r²SCAN predicts that rhombohedral In₆IrO₁₂ (space group No. 148) has an electron mass m* in the basal (ab) plane of 9.3 mₑ and an electron effective mass along the c axis of 15 mₑ.
r²SCAN predicts that trigonal Na₂CeP₂ (space group No. 164) has an electron mass m* in the basal (ab) plane of 41 mₑ and an electron effective mass along the c axis of 38 mₑ.
r2SCAN+rVV10 gives monoclinic CsTaSBr₄ (space group No. 5) a conduction-band effective mass at 7° from the c axis of 0.77 mₑ, a conduction-band effective mass 7° off the bc-plane normal of 2.8 mₑ and an effective mass of electrons along the crystallographic b axis of 4.8 mₑ.
r²SCAN gives monoclinic Rb₂K₃NaF₆ (space group No. 12) an effective electron mass along c* of 0.52 mₑ, an electron effective mass me* along the a direction of 0.54 mₑ and an effective mass of electrons along the crystallographic b axis of 0.54 mₑ.
r2SCAN+rVV10 predicts that orthorhombic SrAu₂GeSe₄ (space group No. 23) has an effective mass of electrons along the crystallographic b axis of 0.41 mₑ, an electron effective mass me* along the a direction of 0.48 mₑ and an electron effective mass along the c axis of 0.55 mₑ.
r²SCAN gives orthorhombic Sr₂ZnHfS₅ (space group No. 36) an electron effective mass me* along the a direction of 0.23 mₑ, an electron effective mass along the c axis of 0.97 mₑ and an effective mass of electrons along the crystallographic b axis of 4.9 mₑ.
r2SCAN+rVV10 gives orthorhombic Rb₂CoTe₂ (space group No. 72) an electron effective mass along the c axis of 3.4 mₑ.
r²SCAN gives tetragonal YbPS₄ (space group No. 142) an electron mass m* in the basal (ab) plane of 16 mₑ and an electron effective mass along the c axis of 23 mₑ.
r2SCAN+U predicts that triclinic MgMn₄Si₈O₂₂ (space group No. 1) has a conduction-band effective mass at 2° from the c axis of 4.8 mₑ and a me* (19° from [110]) of 19 mₑ.
r2SCAN+rVV10 gives tetragonal CsLi₂TeCl (space group No. 107) an electron mass m* in the basal (ab) plane of 0.45 mₑ and an electron effective mass along the c axis of 0.58 mₑ.
r²SCAN predicts that tetragonal ordered CdSn₀.₅Si₀.₅P₂ (space group No. 82) has an electron mass m* in the basal (ab) plane of 0.15 mₑ and an electron effective mass along the c axis of 0.22 mₑ.
r²SCAN gives langasite-type lanthanum gallogermanate an electron mass m* in the basal (ab) plane of 0.48 mₑ and an electron effective mass along the c axis of 0.43 mₑ.
r²SCAN gives orthorhombic BaSr₂PbO₅ (space group No. 71) an electron effective mass me* along the a direction of 0.41 mₑ, an electron effective mass along the c axis of 0.41 mₑ and an effective mass of electrons along the crystallographic b axis of 0.56 mₑ.
r2SCAN+rVV10 gives monoclinic AlNSCl₃ (space group No. 14) a conduction-band effective mass 10° off the bc-plane normal of 9.3 mₑ, a conduction-band effective mass at 10° from the c axis of 16 mₑ and an effective mass of electrons along the crystallographic b axis of 43 mₑ.
r2SCAN+rVV10 gives Mg5Te4Se (space group P3m1) an electron mass m* in the basal (ab) plane of 0.26 mₑ and an electron effective mass along the c axis of 4.2 mₑ.
r2SCAN+U gives monoclinic vanadium dioxide (VO₂) (space group No. 12) an effective mass of electrons along the crystallographic b axis of 0.96 mₑ, an electron effective mass along a direction 9° from the reciprocal axis c* of 1.0 mₑ and a me* (9° from [100]) of 6.9 mₑ.